[r2SCAN+SOC] ordered Hf₀.₅Ti₀.₅PdGe₂ [P4mm]: density of states within about 0.4 eV of the Fermi level = 0.545 states/eV per atom